Crystal	System	Method	Remark	Result
non-crystalline In–Ga–Zn oxide with [In]:[Ga]:[Zn] = 1:4:1	Ga atom (bonded to 4 O; 3.96 Å from the defect) at an O vacancy (charge 0; the missing O was bonded to 2 Ga; nearest metals Ga at 1.7 Å, Ga at 1.7 Å, Zn at 2.7 Å, Ga at 2.9 Å and Zn at 3.1 Å)	HSE06 on r²SCAN geometries	such values missed their lab check; a learned potential made the glass	⁷¹Ga quadrupole coupling C_Q (eQV_zz/h) 8.7 MHz
amorphous Ga2O3	Ga atom (bonded to 4 O and 1 H; to 4 O without the defect; 1.85 Å from the defect) at interstitial H (charge -1; as H on metal; nearest metals Ga at 1.6 Å, Ga at 1.8 Å, Ga at 2.8 Å, Ga at 2.8 Å and Ga at 3.0 Å)	HSE06 on r²SCAN geometries	such values missed their lab check; a learned potential made the glass; usually not the lowest form at this charge; includes a lasting rearrangement of the glass	⁷¹Ga quadrupole coupling C_Q (eQV_zz/h) 14.9 MHz
Ga-Zn-O in the amorphous phase (Ga:Zn at. ratio 2:1)	Ga atom (bonded to 4 O at 1.81 to 1.91 Å) (the lower in coupling of 2 such), defect-free, melt-quenched sample 7	HSE06 on r²SCAN geometries	such values missed their lab check; a learned potential made the glass	⁷¹Ga quadrupole coupling C_Q (eQV_zz/h) -22.6 MHz
In-Ga-O in the amorphous phase (In:Ga at. ratio 1:5)	Ga atom (bonded to 4 O at 1.82 to 1.93 Å), defect-free, melt-quenched sample 5	HSE06 on r²SCAN geometries	such values missed their lab check; a learned potential made the glass	⁷¹Ga quadrupole coupling C_Q (eQV_zz/h) -19.3 MHz
amorphous Ga-Zn oxide (Ga:Zn = 5:1)	Ga atom (bonded to 4 O; 2.39 Å from the defect) at interstitial H (charge -1; as a hydroxyl; nearest metals Ga at 2.4 Å, Ga at 2.6 Å, Zn at 2.6 Å, Ga at 2.7 Å and Zn at 2.9 Å)	r²SCAN	such values missed their lab check; a learned potential made the glass; metals trap two of the electrons; includes a lasting rearrangement of the glass	⁷¹Ga quadrupole coupling C_Q (eQV_zz/h) 14.3 MHz; EFG asymmetry parameter η 0.65